Simulation summary

amorphous gallium zinc oxide with an atomic Ga:Zn ratio of 5:1, O vacancy holding one H (charge 0; as H on metal; the missing O was bonded to 2 Ga and 1 Zn; nearest metals Ga at 1.8 Å, Zn at 2.0 Å, Ga at 2.2 Å, Ga at 2.6 Å and Ga at 2.8 Å)
functional: HSE06 on r2SCAN geometries
remark: not checked against measurements; a learned potential made the glass; it may ionize in a larger cell; this form is never the stable one in HSE06
overall ESR hyperfine broadening from In, Ga and H nuclei (standard deviation σ): 74.3 mT
second-moment width √M_2 of the full In, Ga and H ESR hyperfine envelope omitting the nucleus with the largest share of M_2: 19.3 mT
participation ratio P of the spin distribution (~170-atom cell, whole cell = 1): 0.039

non-crystalline In–Ga–Zn oxide with [In]:[Ga]:[Zn] = 1:4:1, O atom (bonded to 1 In and 2 Ga; 2.36 Å from the defect) at an O vacancy (charge 0; the missing O was bonded to 2 Ga and 1 Zn; nearest metals Ga at 1.5 Å, Ga at 1.6 Å, Zn at 2.7 Å, Ga at 3.0 Å and Ga at 3.5 Å)
functional: DFT (r2SCAN)
remark: not checked against measurements; a learned potential made the glass; with the core hole its sign may differ
initial-state chemical shift of the O 1s binding energy from its mean in the defect-free film: -0.08 eV
initial-state oxygen 1s core-electron binding energy minus that of the same atom without the defect: 0.12 eV

non-crystalline In–Ga–Zn oxide with [In]:[Ga]:[Zn] = 2:3:1, In atom (bonded to 6 O; to 5 O without the defect; 3.56 Å from the defect) at an O vacancy with one H 2.5 Å away (charge -1; as H on metal; the missing O was bonded to 2 Ga and 1 Zn; the metals nearest to the vacant site are Ga at 1.4 Å, Zn at 1.6 Å, Ga at 2.9 Å, Ga at 3.4 Å and Zn at 3.4 Å)
functional: LAK on r2SCAN geometries
remark: such values missed their lab check, which had only other elements; a learned potential made the glass; metals trap two of the electrons, and in HSE06 such forms are almost never as stable as charge +1
C_Q (e²qQ/h) of ¹¹⁵In: -319 MHz

ferroelectric orthorhombic (Pca2_1) Hf0.5Zr0.5O2(001) sandwiched between short-circuited Si-terminated CoSi2(001) electrodes, 8 cation planes thick, ordered alloy, fluorite-type CoSi2 strained to fit the film, abrupt single-domain model, polarization counted from cubic fluorite, with 1 O added for each outermost cation at its top interface, at the top electrode
functional: TASK on r2SCAN+rVV10 geometries
remark: the same calculation in r2SCAN+rVV10 missed its lab check; the electrode is strained by up to 5.1%; an electrode reconstructed; includes any change in the interface's bonding
electron barrier with polarization pointing away from the electrode minus that with it pointing toward the electrode: 0.25 eV